Computed values

Y3Sb2Te, (10-10)-oriented film, thickness ≈ 11 Å, indexed as {211} in the underlying cubic cell, Lu substituted for the outermost Y / HISS / workfunction: 4.31 eV
Ir-Co compound Ir5Co (No. 189), (10-10) slab, 4.0 Å thick layer / r2SCAN meta-GGA (remark: not the ground state) / workfunction: 5.14 eV